First-principles data

Task: estimate the DFT-PBEsol result for Ga substituting for In in AgInSn [F-43m] (1 in 8) (remark: doubtful).
Answer: DOS within ~0.4 eV of E$_F$ 0.343 states/eV per atom

Task: estimate the r2SCAN+D3(BJ)-ATM result for a free-standing 2D crystal of orthorhombic SbAsTe$_3$ [Pnma] (3L).
Answer: valence band maximum below the vacuum level 4.89 eV

Q: What does DFT-r2SCAN give for Pd7InSb2As2 [C2/m]?
A: The lattice parameter a is 5.525 Å, the b-axis length is 5.526 Å and the c is 15.46 Å.

Q: What does DFT-PBEsol give for Sc replacing Cu (ScCu) in chalcopyrite CuAlSe$_2$ [I$\bar{4}$2d] (site fraction 1/8) (remark: doubtful: the moment doesn't fit the electron count, so bands are partly filled on this k-mesh)?
A: The total spin moment per cell is 1.555 μ_B and the largest local magnetic moment (spin contribution) is 0.601 μ_B.

Q: What does DFT-r2SCAN give for cubic Cs$_6$TaNbPo$_8$ [P$\bar{4}$3m]?
A: The hole eff. mass (directional harmonic avg.) is 0.961 mₑ and the mixing energy relative to Cs$_3$TaPo$_4$ and Cs$_3$NbPo$_4$ in the I$\bar{4}$3m structure is 0.005 meV atom⁻¹.

Q: What does DFT-r2SCAN give for orthorhombic Y$_3$Pt$_2$PdIn$_2$Sn [Amm2]?
A: The ΔE$_f$ is -1.11 eV per atom.

Q: What does mBEEF give for Ta replacing Sc (TaSc) in hexagonal ScAg$_3$Al$_2$ [P6$_3$/mmc] (site fraction 1/6)?
A: The DOS within ~0.4 eV of E$_F$ is 0.385 states/eV per atom.

Q: What does DFT-HSE06 give for a neutral Al vacancy (VAl) in orthorhombic TiCoAl [Cmcm] (36 atoms per supercell, pure elements as reference) (remark: doubtful: it includes the strain energy of another functional's geometry)?
A: The defect formation enthalpy ΔH$_f$ is 3.41 eV.

Task: estimate the HISS result for a slab model of the (11$\bar{2}$0) surface of LaAuAs (~9 Å thick, indexed on the ordered crystal's axes, outermost Au replaced by Ni).
Answer: calculated E$_g$ 0.00 eV

Q: What does DFT (LDA) give for Li replacing Ag (LiAg) in tetragonal Ag$_2$CuSbSe$_4$ [I$\bar{4}$2m] (site fraction 1/8) (remark: doubtful: it includes the strain energy of another functional's geometry)?
A: The energy of substitution is -2.06 eV.

Task: estimate the DFT-PBEsol result for orthorhombic Sr$_4$Cu$_2$O$_4$BrClI$_2$ [Amm2].
Answer: ΔE$_f$ -2.00 eV per atom

Q: What does WC give for a (100)-oriented monoclinic Pd$_5$Ag$_7$ surface [C2/m] (6.4 Å thick film)?
A: The work function Φ is 4.90 eV.

Q: What does DFT-r2SCAN give for Sb replacing Sn (SbSn) (7-fold site) in rhombohedral Pd$_2$NiSn$_4$ [R$\bar{3}$m] (site fraction 1/16)?
A: The DOS within ~0.4 eV of E$_F$ is 0.372 states/eV per atom.

Task: estimate the DFT-PBEsol result for Ni replacing Co (NiCo) in tetragonal W$_2$IrCo [P4/mmm] (site fraction 1/8).
Answer: DOS within ~0.4 eV of E$_F$ 0.578 states/eV per atom

Q: What does DFT-r2SCAN give for a (110)-oriented monoclinic Ca$_3$Al$_2$Ge$_4$ surface [C2/m] (11.5 Å thick film)?
A: The E$_{surf}$ is 0.87 J/m².

Task: estimate the SevenNet-0 (machine-learned potential) result for ScAgZnAl [F-43m].
Answer: ΔE$_f$ -0.35 eV per atom